| formula | symmetry | system | functional | remark | result |
|---|---|---|---|---|---|
| SrAl12O19 | P63/mmc | (10-13) surface, ending in Al (out of 3 Al) over half a plane of O and Al3O4 | r2SCAN | - | work function 5.08 eV |
| In2O3 | - | Cl migration by the interstitial mechanism, bixbyite, charge +1 | CCSD(T) embedded in RPA+ | this method missed its lab check | migration barrier (in all three dimensions) 1.51 eV |